First-principles data

* cubic BaO3Sn, neutral Sn-site vacancy, 35-atom cell, from the pure elements: PET-OMat-S (machine-learned potential) defect formation energy 9.70 eV
* MgCuAl2 (space group Cmcm), neutral Mg vacancy, 32-atom cell, from the pure elements: PET-OMAD-S (machine-learned potential) defect formation energy 1.34 eV
* BrClCs2I4Sn (space group I4mm), neutral Sn self-interstitial, 36-atom cell, from the pure elements: MACE-MPA-0 (machine-learned potential) defect formation energy -0.29 eV
* HfN3Ti2 (space group P2/m), neutral N-site vacancy (site 3 of 4), 24-atom cell, from the pure elements: DFT (PBE) defect formation energy 2.48 eV
* Ge2SSe, neutral S on the Se site in a sheet, 36-atom cell, from the pure elements: PET-OMat-S (machine-learned potential) (remark: doubtful: it relaxed to a cell whose proportions differ from the given one's by over 8%) defect formation energy -0.09 eV
* Mn2Te3Zn (space group P-3m1), neutral Zn on the Te site (next to 6 Mn), 24-atom cell, from the pure elements: DFT (PBE) (remark: doubtful: it includes the strain energy of another functional's geometry) defect formation energy 1.24 eV
* FeLaSi (space group P4/nmm), neutral Si-site vacancy, 24-atom cell, from the pure elements: PET-OMat-S (machine-learned potential) defect formation energy 3.71 eV
* Zr2IrAuSn2 (space group R3m), neutral Sn vacancy (10-fold site), 24-atom cell, from the pure elements: r²SCAN+SOC (remark: doubtful: it includes the strain energy of another functional's geometry) defect formation energy 4.42 eV
* β-Si3N4 (space group P63/m), neutral Si interstitial, 28-atom cell, Si-rich: vdW-DF-cx (remark: doubtful: it includes the strain energy of another functional's geometry) defect formation energy 5.71 eV
* InGa4Sb5 (space group Cm), neutral Ga vacancy (site 4 of 4), 30-atom cell, from the pure elements: r2SCAN meta-GGA (remark: doubtful: it includes the strain energy of another functional's geometry) defect formation energy 1.77 eV
* BiIn2SbTe6, neutral In on the Te site (next to 2 Bi and 1 In) in a sheet, 20-atom cell, from the pure elements: PET-OMat-S+D3(BJ) (machine-learned potential) defect formation energy 0.99 eV
* Ge5N8Si (space group Pm), neutral Ge-site vacancy (site 1 of 5), 28-atom cell, from the pure elements: PW91 (remark: doubtful: it includes the strain energy of another functional's geometry) defect formation energy 8.68 eV